DFT results

According to r²SCAN, the (100) surface of La2ScTe2S2 [No. 139] (11.9 Å film) has a work function Φ of 3.06 eV.
At the PBEsol level, Cd_Mn (site 1 of 2) in Mn4CrSe8 [No. 166] (1 in 8) shows a substitutional energy of 0.37 eV.
At the PBEsol level, Rh_Au⁰ in SrRhAuGa2 [No. 129] (30-atom cell, from the pure elements) shows a formation energy E_f of 0.03 eV.
At the Hartree-Fock level, CsMg4PAs2 [No. 123] shows a computed maximum gap around the Fermi energy of 7.166 eV and a computed energy gap between occupied and unoccupied states of 7.166 eV.
According to SOGGA11, Ni substituting for Zn in Zr3RuZn2 [P-3m1] (1 in 12) (remark: doubtful: it includes the strain energy of another functional's geometry) has a substitutional energy of -0.37 eV.
According to r2SCAN+D3(BJ), the (100) surface of Pd5Zn2Si [No. 55] (10.7 Å film) has a work function Φ of 4.45 eV.
At the HSEsol level, Ba substituting for K in RbKZnGe [Amm2] (1 in 8) shows a computed maximum gap around the Fermi energy of 0.368 eV, a total magnetic moment per cell of 1 Bohr magnetons and a highest spin moment of any atom of 0.043 Bohr magnetons.
At the r2SCAN+rVV10 level, S substituting for As in CsKAs2P [Fmmm] (1 in 12) shows a total magnetic moment per cell of 1 Bohr magnetons and a highest spin moment of any atom of 0.115 Bohr magnetons.